formula & system & method & remark & total binding energy with respect to 2 isolated H atoms (positive = stable), with the charge state held at +2 [eV] \\
\hline
Si vacancy with added 2 H near the interface of SiO2 on the polar faces of 4H-SiC & in the 4H-SiC, 0.7 Å away from interface 1 with SiO2, Si face (0001) & r²SCAN & one site in one model; the defect moves or rebonds away from this site; includes a wider rearrangement of the stack; the passivant doesn't stay bonded at the defect; its depth differs with its charge; not checked against measurements & 2.94 \\